Calculated properties

| compound | case | functional | remark | result |
|---|---|---|---|---|
| reaction MoH2Cp2* → MoH2(Cp)* + (Cp)* on Mo(110) precovered with 11.4 NH per nm² | 1.75 nm² cell | harmonic transition-state theory on rev-vdW-DF2 | this method missed its lab check on clean surfaces' barriers; it may split as it lands; may be too fast, as any rise to the separated fragments isn't counted | log10 of the forward rate coefficient in s⁻¹ at 200 °C -6.3; log10 of the forward rate coefficient in s⁻¹ at 300 °C -3.0; log10 of the forward rate coefficient in s⁻¹ at 400 °C -0.7 |
| the reaction Ru(cymene)(chd)* → Ru(cymene)* + chd* on Ru(10-15) precovered with 0.6 cymene per nm² | 1.69 nm² cell, chd: 1,3-cyclohexadiene, cymene: p-cymene | harmonic transition-state theory on optB88-vdW//rev-vdW-DF2 | the same calculation in rev-vdW-DF2 missed its lab check on clean surfaces' barriers; an adsorbate's ring lies on the surface, and has nearly left its metal; it may split as it lands; the barrier may be far too high, as the path may not begin at the reactant's lowest pose; the layer rearranges into a higher form than its reference, and a lower one may exist; close to its periodic image, so may depend on the cell's size; the search may have missed a lower arrangement of the layer; may be too fast, as any rise to the separated fragments isn't counted | log10 of the forward rate coefficient in s⁻¹ at 200 °C 2.4; log10 of the forward rate coefficient in s⁻¹ at 300 °C 4.4; log10 of the forward rate coefficient in s⁻¹ at 400 °C 5.7 |
| reaction NiCp(NO)* → Ni(cyclo[CCHCHCHCH])(NO)* + H* on Al/Ni-terminated NiAl(110) precovered with 3.0 (Cp) per nm² | 1.64 nm² cell | harmonic transition-state theory on r2SCAN+rVV10//rev-vdW-DF2 | the same calculation in rev-vdW-DF2 missed its lab check on clean surfaces' barriers; may be too fast, as any rise to the separated fragments isn't counted | log10 of the forward rate coefficient in s⁻¹ at 200 °C -5.3; log10 of the forward rate coefficient in s⁻¹ at 300 °C -2.1; log10 of the forward rate coefficient in s⁻¹ at 400 °C 0.1 |
| surface reaction AlCl3* → AlCl2* + Cl* on aluminum-terminated Al3Ti(110) precovered with 8.6 CH3/nm² | 1.4 nm² cell | harmonic transition-state theory on r2SCAN+rVV10//rev-vdW-DF2 | the same calculation in rev-vdW-DF2 missed its lab check on clean surfaces' barriers; the surface itself rearranges; the layer rearranges into a lower form than its reference; an adsorbed state may be short-lived; the layer has a lower arrangement that the search missed; the barrier may be far too high, as the path may not begin at the reactant's lowest pose; counts from the reactant's rearranged layer; the top may be too high, as its layer is in a higher form than the reactant's; the layer is metastable; only an estimate, as no saddle converged; may be too fast, as any rise to the separated fragments isn't counted | log10 of the forward rate coefficient in s⁻¹ at 200 °C -8.8; log10 of the forward rate coefficient in s⁻¹ at 300 °C -5.3; log10 of the forward rate coefficient in s⁻¹ at 400 °C -2.8 |
| the reaction N(CH3)2* → CH3NCH2* + H* on Si-terminated Mo3Si(110) precovered with 8.9 C per nm² | 1.35 nm² cell | harmonic transition-state theory on rev-vdW-DF2 | this method missed its lab check on clean surfaces' barriers; the surface itself rearranges; the barrier may be too high, as the path starts above the reactants' lowest state; the layer rearranges into a higher form than its reference, and a lower one may exist; may include a further rebuilding of the surface | log10 of the forward rate coefficient in s⁻¹ at 200 °C -1.6; log10 of the forward rate coefficient in s⁻¹ at 300 °C 0.8; log10 of the forward rate coefficient in s⁻¹ at 400 °C 2.5; log10 of the site-normalized backward rate constant in s⁻¹ at unit coverages, 300 °C 5.0 |
| reaction H2* + Cl* → HCl* + H* on Al/Ir-terminated IrAl(110) precovered with 7.8 Cl per nm² | 1.02 nm² cell | harmonic transition-state theory on r2SCAN+rVV10//rev-vdW-DF2 | the same calculation in rev-vdW-DF2 missed its lab check on clean surfaces' barriers; the layer rearranges into a higher form than its reference, and a lower one may exist | log10 of the forward rate constant in s⁻¹ at 200 °C, per site at unit coverages 0.1; log10 of the forward rate constant in s⁻¹ at 300 °C, per site at unit coverages 1.6; log10 of the forward rate constant in s⁻¹ at 400 °C, per site at unit coverages 2.7; log10 of the site-normalized backward rate constant in s⁻¹ at unit coverages, 300 °C -2.2 |
| reaction Ti(CH3)2Cp2* → Ti(CH3)2(Cp)* + (Cp)* on Si-terminated C54-TiSi2(111) precovered with 13.2 H per nm² | 1.82 nm² cell | harmonic transition-state theory on r2SCAN+rVV10//rev-vdW-DF2 | the same calculation in rev-vdW-DF2 missed its lab check on clean surfaces' barriers; the surface itself rearranges; the layer rearranges into a lower form than its reference; the layer has a lower arrangement that the search missed; counts from the reactant's rearranged layer; the top may be too high, as its layer is in a higher form than the reactant's; the search may have missed a lower arrangement of the layer; may include a further rebuilding of the surface; a lower path may have been missed; may be too fast, as any rise to the separated fragments isn't counted | log10 of the forward rate coefficient in s⁻¹ at 200 °C -7.3; log10 of the forward rate coefficient in s⁻¹ at 300 °C -3.8; log10 of the forward rate coefficient in s⁻¹ at 400 °C -1.4 |
| CH3OH* dissociation into CH3* and OH* on Ir(211) with 9.1 preadsorbed CO per nm² | 1.09 nm² cell | harmonic transition-state theory on RPBE//rev-vdW-DF2 | only an estimate, as no saddle converged; the reactant is unbound in this method, so this means little | log10 of the forward rate coefficient in s⁻¹ at 200 °C -8.3; log10 of the forward rate coefficient in s⁻¹ at 300 °C -4.8; log10 of the forward rate coefficient in s⁻¹ at 400 °C -2.3 |
| formation of Ta(CH3O)2(NH)* and CH3OH* from Ta(CH3O)3(NH)* and H* on the nitrogen-terminated (10-11) facet of ε-TaN | - | harmonic transition-state theory on RPBE//rev-vdW-DF2 | a lower path, on which other bonds change too, may exist; only an estimate, as no saddle converged | log10 of the forward rate constant in s⁻¹ at 200 °C, per site at unit coverages -6.1; log10 of the forward rate constant in s⁻¹ at 300 °C, per site at unit coverages -2.4; log10 of the forward rate constant in s⁻¹ at 400 °C, per site at unit coverages 0.1; log10 of the site-normalized backward rate constant in s⁻¹ at unit coverages, 300 °C 1.6 |
| reaction Hf(N(CH3)2)4(NH)* + H* → Hf(N(CH3)2)3(NH)* + HN(CH3)2* on Hf/N-terminated HfN(100) | - | harmonic transition-state theory on r2SCAN+rVV10//rev-vdW-DF2 | the same calculation in rev-vdW-DF2 missed its lab check on barriers; a much lower path may exist | log10 of the forward rate constant in s⁻¹ at 200 °C, per site at unit coverages -10.9; log10 of the forward rate constant in s⁻¹ at 300 °C, per site at unit coverages -6.7; log10 of the forward rate constant in s⁻¹ at 400 °C, per site at unit coverages -3.8; log10 of the site-normalized backward rate constant in s⁻¹ at unit coverages, 300 °C -2.6 |
| Rh(cyclo-CCHCHCHCH)(CO)2* → Rh(CO)2* + cyclo-CCHCHCHCH* on Rh(100) | - | harmonic transition-state theory on r2SCAN+rVV10//rev-vdW-DF2 | the same calculation in rev-vdW-DF2 missed its lab check on barriers; an adsorbate's ring lies on the surface, and has nearly left its metal | log10 of the forward rate coefficient in s⁻¹ at 200 °C 5.3; log10 of the forward rate coefficient in s⁻¹ at 300 °C 6.5; log10 of the forward rate coefficient in s⁻¹ at 400 °C 7.4 |
| SiH2Cl2* → SiHCl2* + H* on I-precovered, Si-terminated NbSi2(10-12) (5.2 I/nm²) | 1.53 nm² cell | harmonic transition-state theory on optB88-vdW//rev-vdW-DF2 | the same calculation in rev-vdW-DF2 missed its lab check on clean surfaces' barriers; the surface itself rearranges; the layer rearranges into a higher form than its reference, and a lower one may exist; the barrier may be far too high, as the top wasn't joined to the reactant; no saddle, as the path falls straight to the products | log10 of the forward rate coefficient in s⁻¹ at 200 °C 6.3; log10 of the forward rate coefficient in s⁻¹ at 300 °C 7.2; log10 of the forward rate coefficient in s⁻¹ at 400 °C 7.8 |
| reaction TiCpCl* → TiCl* + (Cp)* on Si/Ti-terminated Ti5Si3(0001) | - | harmonic transition-state theory on rev-vdW-DF2 | this method missed its lab check on barriers; the program warned about an electronic state; the saddle has no imaginary mode on a rigid slab | log10 of the forward rate coefficient in s⁻¹ at 200 °C 5.8; log10 of the forward rate coefficient in s⁻¹ at 300 °C 7.1; log10 of the forward rate coefficient in s⁻¹ at 400 °C 8.0; log10 of the site-normalized backward rate constant in s⁻¹ at unit coverages, 300 °C 9.5 |
| surface reaction Si3H8* → SiH3SiH2SiH2* + H* on silicon-terminated NiSi2(111) precovered with 7.8 CO/nm² | 1.15 nm² cell | harmonic transition-state theory on rev-vdW-DF2 | this method missed its lab check on clean surfaces' barriers; the surface itself rearranges; the layer rearranges into a lower form than its reference; an adsorbed state may be short-lived; the layer has a lower arrangement that the search missed; counts from the reactant's rearranged layer; the top may be too high, as its layer is in a higher form than the reactant's; the layer is metastable | log10 of the forward rate coefficient in s⁻¹ at 200 °C 4.2; log10 of the forward rate coefficient in s⁻¹ at 300 °C 5.4; log10 of the forward rate coefficient in s⁻¹ at 400 °C 6.3 |
| the reaction Al(N(CH3)2)* → Al* + N(CH3)2* on Al/Ru-terminated RuAl(110) | - | harmonic transition-state theory on optB88-vdW//rev-vdW-DF2 | the same calculation in rev-vdW-DF2 missed its lab check on barriers | log10 of the forward rate coefficient in s⁻¹ at 200 °C 3.0; log10 of the forward rate coefficient in s⁻¹ at 300 °C 4.4; log10 of the forward rate coefficient in s⁻¹ at 400 °C 5.4; log10 of the site-normalized backward rate constant in s⁻¹ at unit coverages, 300 °C 9.1 |
| the reaction Al(N(CH3)2)2Br* → Al(N(CH3)2)Br* + N(CH3)2* on Al-terminated D023-ZrAl3(110) | - | harmonic transition-state theory on r2SCAN+rVV10//rev-vdW-DF2 | the same calculation in rev-vdW-DF2 missed its lab check on barriers | log10 of the forward rate coefficient in s⁻¹ at 200 °C 5.8; log10 of the forward rate coefficient in s⁻¹ at 300 °C 7.2; log10 of the forward rate coefficient in s⁻¹ at 400 °C 8.1; log10 of the site-normalized backward rate constant in s⁻¹ at unit coverages, 300 °C 3.4; log10 of the reactive sticking coefficient at 300 °C 0.0 |
| reaction Ti(N(CH3)2)3(Cp)* → Ti(CH3NCH2)(N(CH3)2)2(Cp)* + H* on Si-terminated TiSi(210) (axes b < c < a) | - | harmonic transition-state theory on RPBE//rev-vdW-DF2 | the barrier may be too low, as DFT didn't follow the whole path; the reactant is unbound in this method, so this means little | log10 of the forward rate coefficient in s⁻¹ at 200 °C -0.4; log10 of the forward rate coefficient in s⁻¹ at 300 °C 1.6; log10 of the forward rate coefficient in s⁻¹ at 400 °C 3.0 |
| the reaction Al(CH3)2Cl2* + NiCl* → Al(CH3)Cl2* + Ni(CH3)Cl* on Al-terminated Ni2Al3(10-11) | - | harmonic transition-state theory on RPBE//rev-vdW-DF2 | the saddle is only one stage's, and another may be higher; DFT didn't follow the whole path | log10 of the forward rate constant in s⁻¹ at 200 °C, per site at unit coverages 7.7; log10 of the forward rate constant in s⁻¹ at 300 °C, per site at unit coverages 8.5; log10 of the forward rate constant in s⁻¹ at 400 °C, per site at unit coverages 9.0; log10 of the site-normalized backward rate constant in s⁻¹ at unit coverages, 300 °C 6.5 |
| dissociation of adsorbed HCOOH into adsorbed COOH and H on Co(0001) | - | harmonic transition-state theory on RPBE//rev-vdW-DF2 | the barrier may be far too high, as the path may not begin at the reactant's lowest pose; the saddle is mainly another motion than the bond's breaking | log10 of the forward rate coefficient in s⁻¹ at 200 °C 4.8; log10 of the forward rate coefficient in s⁻¹ at 300 °C 6.0; log10 of the forward rate coefficient in s⁻¹ at 400 °C 6.8; log10 of the site-normalized backward rate constant in s⁻¹ at unit coverages, 300 °C 4.7; log10 of the reactive sticking coefficient at 300 °C -10.3 |
| Si(CH3)2(CHCH2)(ads) → Si(CH3)2(ads) + CH2CH(ads) on Al/Cu-terminated θ CuAl2(101) | - | harmonic transition-state theory on r2SCAN+rVV10//rev-vdW-DF2 | the same calculation in rev-vdW-DF2 missed its lab check on barriers | log10 of the forward rate coefficient in s⁻¹ at 200 °C 10.5; log10 of the forward rate coefficient in s⁻¹ at 300 °C 11.1; log10 of the forward rate coefficient in s⁻¹ at 400 °C 11.5; log10 of the site-normalized backward rate constant in s⁻¹ at unit coverages, 300 °C 9.9 |
| the reaction Si2Cl6* → 2 SiCl3* on Si-terminated TaSi2(10-12) precovered with 2.6 N(CH3)2 per nm² | 1.53 nm² cell | harmonic transition-state theory on rev-vdW-DF2 | this method missed its lab check on clean surfaces' barriers; a lower path, on which other bonds change too, may exist; only an estimate, as no saddle converged; may be too fast, as any rise to the separated fragments isn't counted | log10 of the forward rate coefficient in s⁻¹ at 200 °C -1.2; log10 of the forward rate coefficient in s⁻¹ at 300 °C 1.3; log10 of the forward rate coefficient in s⁻¹ at 400 °C 3.0; log₁₀ of the reaction probability per gas-surface collision at 300 °C, without blocking by the layer -9.9 |
| reaction Ni(dmap)* + H* → Ni* + Hdmap* on Ni/Si-terminated NiSi(010) (axes b < a < c) | Hdmap: 1-dimethylamino-2-propanol, dmap: 1-dimethylamino-2-propoxide | harmonic transition-state theory on r2SCAN+rVV10//rev-vdW-DF2 | the same calculation in rev-vdW-DF2 missed its lab check on barriers; only an estimate, as no saddle converged | log10 of the forward rate constant in s⁻¹ at 200 °C, per site at unit coverages -8.5; log10 of the forward rate constant in s⁻¹ at 300 °C, per site at unit coverages -4.6; log10 of the forward rate constant in s⁻¹ at 400 °C, per site at unit coverages -1.9; log10 of the site-normalized backward rate constant in s⁻¹ at unit coverages, 300 °C 10.9 |
| elementary step MoF5(ads) + H(ads) → MoF4(ads) + HF(ads) on tetragonal MoSi2(110) (Mo/Si termination) | - | harmonic transition-state theory on r2SCAN+rVV10//rev-vdW-DF2 | the same calculation in rev-vdW-DF2 missed its lab check on barriers | log10 of the forward rate constant in s⁻¹ at 200 °C, per site at unit coverages -3.3; log10 of the forward rate constant in s⁻¹ at 300 °C, per site at unit coverages -0.5; log10 of the forward rate constant in s⁻¹ at 400 °C, per site at unit coverages 1.4; log10 of the site-normalized backward rate constant in s⁻¹ at unit coverages, 300 °C 1.6 |
| elementary step CH3CHCH* → CH3CCH* + H* on the Al/Cu-terminated η2-CuAl(001) surface, with cell axes ordered b < c < a | - | harmonic transition-state theory on rev-vdW-DF2 | this method missed its lab check on barriers | log10 of the forward rate coefficient in s⁻¹ at 200 °C 3.6; log10 of the forward rate coefficient in s⁻¹ at 300 °C 5.1; log10 of the forward rate coefficient in s⁻¹ at 400 °C 6.2; log10 of the site-normalized backward rate constant in s⁻¹ at unit coverages, 300 °C 5.8 |